Computed values

Within r2SCAN+rVV10, a Si dangling bond (backed by two C and one N) near the interface of nitrided SiO2 on 4H-SiC(11-20) (0.6 Å into the 4H-SiC from interface 2, total charge 0, reaction: Si-H + H2O → Si-OH + H2) (remark: one path at one site in one model; an end point may not be fully relaxed; not checked against measurements) is found to have an energy barrier from the initial state to the transition state of 0.50 eV, a backward barrier of 2.50 eV and a reaction energy ΔE$_{r}$ (E$_{FS}$ − E$_{IS}$) of -2.01 eV.

O-vacancy defect near the interface of an amorphous SiO$_{2}$ film on amorphous InGaZnO$_{4}$ (2.2 Å into the amorphous InGaZnO4 from interface 2, total charge 0, reaction: the O vacancy + H2 → 2 H on its cations) was studied in HISS (remark: one path at one site in one model; not checked against measurements), where its energy barrier from the initial state to the transition state equals 0.92 eV.

an As dangling bond (back-bonded to two Ga) near the Al$_{2}$O$_{3}$/As-terminated GaAs(001) interface (0.7 Å into the GaAs from interface 1, the upper As-terminated (001) face of GaAs against Al2O3, total charge 0, reaction: among the atoms of As• + HF, a step that breaks As-As, O-Al and F-H and forms As-H, As-As and Al-F) was studied in DFT (r2SCAN) (remark: one path at one site in one model; a more direct path may be much lower; may include a change elsewhere in the stack; the start was held apart, and is no minimum; not checked against measurements), where its energy barrier from the initial state to the transition state equals 0.30 eV.

a threefold-coordinated Si with two O and one Si neighbours and an unpaired dangling bond, near the SiO$_{2}$/Si(110) interface (1.4 Å into the amorphous SiO2 from interface 1, total charge 0, reaction: Si• + HCl → Si-Cl + H) was studied in RPBE (remark: one path at one site in one model; not checked against measurements), where its energy barrier from the initial state to the transition state equals 0.49 eV, its backward barrier equals 0.35 eV and its reaction energy ΔE$_{r}$ (E$_{FS}$ − E$_{IS}$) equals 0.14 eV.

Within RPBE, a regular Zn-O bond near the interface of amorphous Al2O3 on amorphous InGaZn4O7 (0.2 Å into the amorphous Al2O3 from interface 1, total charge 0, reaction: Zn-O + H2 → Zn-H + H-O) (remark: one path at one site in one model; not checked against measurements) is found to have an energy barrier from the initial state to the transition state of 1.48 eV, a backward barrier of 0.25 eV and a reaction energy ΔE$_{r}$ (E$_{FS}$ − E$_{IS}$) of 1.24 eV.

near-interface V_N, Si$_{3}$N$_{4}$ on the polar faces of GaN (6.0 Å into the GaN from interface 2, the N face, (000-1), of GaN against Si3N4, total charge +2, reaction: H in the N vacancy → the vacancy + H on a nearby anion) was studied in hybrid DFT (HSE06) (remark: one path at one site in one model; not checked against measurements), where its energy barrier from the initial state to the transition state equals 2.29 eV.

Within DFT (r2SCAN), a Si dangling bond (backed by three Si, a centre of the Pb family) near the interface of Si4O5N2 on Si(001) (0.9 Å into the Si from interface 1, total charge 0, reaction: Si-H → bare Si + H on a nearby anion) (remark: one path at one site in one model; the same calculation in HSE06 missed its lab check) is found to have an energy barrier from the initial state to the transition state of 1.98 eV, a backward barrier of 0.67 eV and a reaction energy ΔE$_{r}$ (E$_{FS}$ − E$_{IS}$) of 1.31 eV.

Within DFT (r2SCAN), a regular Si-O bond near the interface of monoclinic HfO2(001) on amorphous SiO2 (0.6 Å into the amorphous SiO2 from interface 1, total charge 0, reaction: Si-O + H2 → Si-H + H-O) (remark: one path at one site in one model; the bonds that change differ from those named; may include a change elsewhere in the stack; more than one step, with one saddle converged; not checked against measurements) is found to have an energy barrier from the initial state to the transition state of 2.34 eV and a backward barrier of 1.28 eV.

an As dangling bond (backed by one As, one Ga and one In) near the interface of Al2O3 on As-terminated In0.5Ga0.5As(001) (1.3 Å into the In0.5Ga0.5As from interface 1, the upper As-terminated (001) face of In0.5Ga0.5As against Al2O3, total charge 0, reaction: As• + H2O → As-OH + H) was studied in hybrid DFT (HSE06) (remark: one path at one site in one model; the released atom ends up bonded, not free; an end point may not be fully relaxed; may include a change elsewhere in the stack; more than one step, with one saddle converged; the path dips below its start; not checked against measurements), where its energy barrier from the initial state to the transition state equals 1.93 eV.

a Ga dangling bond back-bonded to three N atoms near the interface of SiO$_{2}$ on the polar faces of Al$_{0.25}$Ga$_{0.75}$N (0.6 Å into the Al0.25Ga0.75N from interface 1, the metal face, (0001), of Al0.25Ga0.75N against SiO2, total charge 0, reaction: Ga• + HCl → Ga-Cl + H) was studied in DFT (r2SCAN) (remark: one path at one site in one model; the released atom ends up bonded, not free; an end point may not be fully relaxed; may include a change elsewhere in the stack; more than one step, with one saddle converged; the path dips below its start; not checked against measurements), where its energy barrier from the initial state to the transition state equals 0.35 eV.

non-defect O atom near the interface of a-InGa$_{3}$Zn$_{2}$O$_{8}$ with an a-HfO$_{2}$ overlayer (0.7 Å into the amorphous InGa3Zn2O8 from interface 1, total charge +1, reaction: O-H → H on another O, sought towards the channel's middle) was studied in hybrid DFT (HSE06) (remark: one path at one site in one model; not checked against measurements), where its energy barrier from the initial state to the transition state equals 0.72 eV, its backward barrier equals 0.60 eV and its reaction energy ΔE$_{r}$ (E$_{FS}$ − E$_{IS}$) equals 0.12 eV.

near-interface V_O, SiO$_{2}$ on Si-strained Si$_{0.75}$Ge$_{0.25}$(001) (5.7 Å into the amorphous SiO2 from interface 1, total charge 0, reaction: Si-Si + H2O → Si-OH + H-Si) was studied in RPBE (remark: one path at one site in one model; not checked against measurements), where its energy barrier from the initial state to the transition state equals 2.07 eV, its backward barrier equals 2.88 eV and its reaction energy ΔE$_{r}$ (E$_{FS}$ − E$_{IS}$) equals -0.81 eV.

Within HISS, a vacant O site near the interface of amorphous Al$_{2}$O$_{3}$ on bixbyite-phase In$_{2}$O$_{3}$(001) (0.1 Å into the bixbyite In2O3 from interface 2, total charge 0, reaction: the O vacancy + H2 → 2 H on its cations) (remark: one path at one site in one model; may include a change elsewhere in the stack; more than one step, with one saddle converged; not checked against measurements) is found to have an energy barrier from the initial state to the transition state of 1.39 eV and a backward barrier of 1.97 eV.

a Si dangling bond (backed by one Ge, one O and one Si) near the interface of HfO2/SiO2 on Si0.75Ge0.25(001) strained to Si (0.6 Å into the Si0.75Ge0.25 from interface 1, the upper (001) face of Si0.75Ge0.25 against SiO2, total charge 0, reaction: Si-F + H2O → Si-OH + HF) was studied in hybrid DFT (HSE06) (remark: one path at one site in one model; the molecule starts bonded to another atom; more than one step, with one saddle converged; not checked against measurements), where its energy barrier from the initial state to the transition state equals 3.26 eV.

non-defect O atom near the interface of a-InGa$_{3}$Zn$_{2}$O$_{8}$ with an a-Al$_{2}$O$_{3}$ overlayer (0.3 Å into the amorphous InGa3Zn2O8 from interface 1, total charge +1, reaction: O-H → H on another O, sought towards the channel's middle) was studied in HISS (remark: one path at one site in one model; not checked against measurements), where its energy barrier from the initial state to the transition state equals 0.36 eV, its backward barrier equals 0.78 eV and its reaction energy ΔE$_{r}$ (E$_{FS}$ − E$_{IS}$) equals -0.41 eV.

Within hybrid DFT (HSE06), an N dangling bond (backed by two Si and one Al) near the interface of Si3N4 on the polar faces of Al0.25Ga0.75N (1.2 Å into the amorphous Si3N4 from interface 1, the metal face, (0001), of Al0.25Ga0.75N against Si3N4, total charge 0, reaction: N• + H2 → N-H + H) (remark: one path at one site in one model; the released atom ends up bonded, not free; an end point may not be fully relaxed; the start is hardly a minimum; more than one step, with one saddle converged; not checked against measurements) is found to have an energy barrier from the initial state to the transition state of 0.00 eV.